Formula	Symmetry	System	Functional	Remark	Mean electron effective mass [electron masses]
ordered MgSn₀.₅Ge₀.₅O₃	R3, rhombohedral	-	GGA-PBE	-	0.30
rutile GeO₂	P4₂/mnm, tetragonal	at 3 GPa	GGA-PBEsol	-	0.24
ZnBi₂SnO₆	R3, rhombohedral	-	DFT-LDA	-	1.09
Li₇TaO₆	R3, rhombohedral	+1.5% strain along [1-100], no Poisson relaxation	GGA-PBE	doubtful	2.38
NaBiTi2O6	C2/m	-1% biaxial strain in the (100) plane	GGA-PBE	-	1.62
ordered Na₀.₅Li₀.₅BF₄	Amm2, orthorhombic	-	GGA-PBEsol	-	0.67
LaYBr₃Cl₃	P-6, hexagonal	+0.75% (0001) biaxial strain	GGA-PBE	doubtful	3.36
LiCaP	P-62m, hexagonal	-	GGA-PBEsol	-	0.35